First-principles data

Sr2ZrSnO6 (I4/m), +2% biaxial strain in the (110) plane, other dimensions held; PET-OMat-S (machine-learned potential); E(ε) − E(0): 11.93 meV atom⁻¹; mean in-plane stress (negative in compression): 6.522 GPa
In2GaBAs4 (I-4), (100) plane strained biaxially by +2%; PET-OMat-S (machine-learned potential); E(ε) − E(0): 5.727 meV atom⁻¹; mean in-plane stress (negative in compression): 1.939 GPa
HgZnSSe (R3m), (0001) plane strained biaxially by -1.5%; LDA; E(ε) − E(0): 3.761 meV atom⁻¹; mean in-plane stress (negative in compression): -1.741 GPa
RuOCl2, atomically thin sheet, under an in-plane biaxial strain of +2%; PET-MAD-S 1.6 (machine-learned potential); E(ε) − E(0): 12.35 meV atom⁻¹; mean in-plane 2D stress (positive = tensile): 2.946 N/m
K2PdC2 (P-3m1), +1.2% uniaxial deformation along [0001]; PET-MAD-S 1.6 (machine-learned potential); E(ε) − E(0): 2.393 meV atom⁻¹; uniaxial stress (+ tensile, − compressive): 2.714 GPa
tetragonal Ta5Si3, (001) plane strained biaxially by -0.8%; PET-OMat-S (machine-learned potential); E(ε) − E(0): 2.741 meV atom⁻¹; mean in-plane stress (negative in compression): -3.451 GPa
ZrGeO4 (Cmmm), +2% uniaxial deformation along [100]; PET-OMAD-S (machine-learned potential); E(ε) − E(0): 4.511 meV atom⁻¹; uniaxial stress (+ tensile, − compressive): 6.428 GPa
Ge7Si3 (R3m), -2% uniaxial deformation along [11-20]; PET-OMAD-S (machine-learned potential); E(ε) − E(0): 3.265 meV atom⁻¹; uniaxial stress (+ tensile, − compressive): -2.385 GPa
Ta2V3CN4 (P3m1), biaxially strained by +2.4% in the (10-10) plane, cell otherwise fixed; PET-OMat-S (machine-learned potential); E(ε) − E(0): 27.65 meV atom⁻¹; mean in-plane stress (negative in compression): 17.76 GPa
PtSe2, atomically thin sheet, -0.5% in-plane uniaxial strain perpendicular to the shortest lattice vector; PET-OMAD-S (machine-learned potential); E(ε) − E(0): 0.146 meV atom⁻¹; uniaxial stress as force per unit width (positive for tension): -0.246 N/m
B2 CsCl, biaxially strained by +1.5% in the (001) plane, cell otherwise fixed; CHGNet 0.3.0 (machine-learned potential); E(ε) − E(0): 1.990 meV atom⁻¹; mean in-plane stress (negative in compression): 0.540 GPa
Sr2ZrTiO6 (I4/m), -1.5% uniaxial deformation along [110]; rigid-ion Morse (force field); E(ε) − E(0): 2.018 meV atom⁻¹; uniaxial stress (+ tensile, − compressive): -3.352 GPa
W2MoS6 (Cm), (001) plane strained biaxially by +1.2%; CHGNet 0.3.0+D3(BJ) (machine-learned potential); E(ε) − E(0): 1.413 meV atom⁻¹; mean in-plane stress (negative in compression): 1.090 GPa
HfWO4 (P2_1), +3% [100]/[010] shear strain; GGA-PBEsol; E(ε) − E(0): 3.576 meV atom⁻¹; shearing stress: 3.531 GPa
HfSnSi2O8 (I-4m2), +4.5% [100]/[001] shear strain; GGA-PBE; E(ε) − E(0): 6.377 meV atom⁻¹; shearing stress: 4.074 GPa
quartz-type BeF2 (P3_121), +0.75% [11-20]/[0001] shear strain; GGA-PBE; E(ε) − E(0): 0.062 meV atom⁻¹; shearing stress: 0.206 GPa